crystal, symmetry, method, result
MgNi₃O₄, "Pm-3m, cubic", r²SCAN+U, min ω_opt(Γ) 186 1/cm
CsCuZrSe₃, "Cmcm, orthorhombic", r²SCAN+rVV10, min ω_opt(Γ) 31 1/cm; highest Γ-point phonon frequency including LO–TO splitting 247 1/cm
AsO₂, "Pnma, orthorhombic", r²SCAN+rVV10, min ω_opt(Γ) 48 1/cm; highest Γ-point phonon frequency including LO–TO splitting 967 1/cm; out-of-plane static relative permittivity εr 5.64
TiW₂O₈, "P-3m1, trigonal", r²SCAN+rVV10, min ω_opt(Γ) -12 1/cm; highest Γ-point phonon frequency including LO–TO splitting 1064 1/cm; out-of-plane static relative permittivity εr 7.07
Y₄CoSe₃, "Pm-3m, cubic", r2SCAN, min ω_opt(Γ) -31 1/cm; highest zone-centre vibrational wavenumber excluding the longitudinal-optical (LO) shift 208 1/cm
Y2Mn2O7, Fd-3m, r2SCAN, min ω_opt(Γ) 70 1/cm
Sc5Ge2Te2, Cmce, r2SCAN, min ω_opt(Γ) 65 1/cm; highest zone-centre vibrational wavenumber excluding the longitudinal-optical (LO) shift 249 1/cm
stibioclaudetite (SbAsO₃), -, r²SCAN+rVV10, min ω_opt(Γ) 37 1/cm; highest Γ-point phonon frequency including LO–TO splitting 811 1/cm; out-of-plane static relative permittivity εr 9.75
IrSi₇O₁₆, "C2, monoclinic", r2SCAN, min ω_opt(Γ) 34 1/cm
SrBiO₃, "P2₁/c, monoclinic", r2SCAN, min ω_opt(Γ) 60 1/cm; highest zone-centre vibrational wavenumber excluding the longitudinal-optical (LO) shift 558 1/cm
Zr₄AlC₂, "Cmcm, orthorhombic", r2SCAN, min ω_opt(Γ) 80 1/cm; highest zone-centre vibrational wavenumber excluding the longitudinal-optical (LO) shift 555 1/cm
M-GdTaO₄, -, r2SCAN, min ω_opt(Γ) 105 1/cm